Computed values

amorphous In-Zn oxide (In:Zn = 1:3), O atom (bonded to 2 In and 2 Zn; 3.21 Å from the defect) at an O vacancy holding one H (charge -1; as H on metal; the missing O was bonded to 1 In and 3 Zn; nearest metals Zn at 1.9 Å, Zn at 2.1 Å, Zn at 2.1 Å, In at 2.2 Å and Zn at 3.1 Å) by HSE06 on r2SCAN geometries (remark: such values missed their lab check; a learned potential made the glass; it may ionize in a larger cell; metals trap two of the electrons, and in HSE06 such forms are almost never as stable as charge +1) → C_Q(¹⁷O) 3.37 MHz
amorphous In-Ga-Zn oxide (In:Ga:Zn = 1:4:1), O atom (neighbours Ga at 1.87 Å (which has 4 O), In at 2.11 Å (5 O), In at 2.22 Å (5 O); 2.62 Å from the defect) at an O vacancy holding one H (charge +1; as H on metal; the missing O was bonded to 1 In and 2 Ga; nearest metals Ga at 1.8 Å, Ga at 1.9 Å, In at 2.4 Å, Ga at 3.2 Å and Ga at 3.5 Å) by r2SCAN (remark: such values missed their lab check; a learned potential made the glass; the sign means little, as η is near 1) → C_Q(¹⁷O) 5.52 MHz, electric field gradient asymmetry parameter 0.92
amorphous Ga-Zn oxide (Ga:Zn = 2:1), O atom (bonded to 3 Ga and 1 Zn; 3.70 Å from the defect) at an O vacancy (charge 0; the missing O was bonded to 2 Ga and 1 Zn; nearest metals Zn at 1.5 Å, Ga at 1.6 Å, Ga at 1.8 Å, Ga at 3.1 Å and Ga at 3.3 Å) by HSE06 on r2SCAN geometries (remark: such values missed their lab check; a learned potential made the glass) → C_Q(¹⁷O) 2.32 MHz
a-InGaO (In:Ga = 1:1), O atom (bonded to 3 Ga at 1.86 to 1.96 Å), quenched structure 6, no defects by r2SCAN (remark: such values missed their lab check; a learned potential made the glass) → C_Q(¹⁷O) 3.97 MHz, electric field gradient asymmetry parameter 0.71